According to HSEsol, monoclinic BaSbAsP (space group C2) (remark: doubtful: it includes the strain energy of another functional's geometry) has a mixing energy relative to BaSbAs$_2$ and BaSbP$_2$ in the C2/m structure of 9.681 meV atom⁻¹.

According to HSE, triclinic ordered BaSbAs$_{1.5}$P$_{0.5}$ (space group P1) (remark: doubtful: it includes the strain energy of another functional's geometry) has a mixing energy relative to BaSbAs$_2$ and BaSbP$_2$ in the C2/m structure of 6.243 meV atom⁻¹.